CrSn2F6 (P-1) / r2SCAN+U+rVV10 / hole density of states mass 8.2 m_e / effective density of valence states at 300 K 5.9e+20 per cm³ / distance to the next valence band of its spin 0.04 eV
(O2)Mn2F9 (C2/c) / r2SCAN+U+rVV10 / elastic constant (C11) 77.6 GPa / elastic constant (C12) 17.4 GPa / elastic constant (C13) 22.3 GPa / elastic constant (C22) 40.7 GPa / elastic constant (C23) 26.3 GPa / elastic constant (C33) 48.5 GPa
fluorite ZrO$_2$ / r²SCAN / elastic constant (C11) 565 GPa / elastic constant (C12) 104 GPa / elastic constant (C44) 70.4 GPa; vs experiment: C11 = 410 GPa (cubic, single crystal), C12 = 110 GPa (cubic, single crystal), C44 = 60 GPa (cubic, single crystal, Y2O3-stabilised, 4-20 wt% Y2O3)
Ba3Mg2Ag7 (R-3m) / r²SCAN / interband ε2 (3 eV) 4.2 / interband ε2 (5 eV) 4.4
Y3Pd4Zn4 (Immm) / r²SCAN / width of hyperbolic range 0.00 eV / mean interband ε2 from 800 to 2500 nm 57
orthorhombic Ru4 Ti1 V3 (Pmmm) / r²SCAN / plasma frequency 4.95 eV / rms Fermi velocity 3.66 ×10⁵ m/s / resistivity times mean free path 8.32 ×10⁻¹⁶ Ω m² / lowest plasma frequency 4.08 eV / highest plasma frequency 5.33 eV / resistivity times mean free path along best axis 7.04 ×10⁻¹⁶ Ω m²
triclinic Ag9 Au2 Cu1 (P-1) / r²SCAN / resistivity times mean free path along worst axis 11.5 ×10⁻¹⁶ Ω m²
tetragonal N1 O2 Pa1 Sr1 (I4/mcm) / r²SCAN / mean Bader basin volume (Sr) 17.6 Å³ / mean Bader basin volume (Pa) 15.9 Å³ / mean Bader basin volume (O) 14.4 Å³ / mean Bader basin volume (N) 17.5 Å³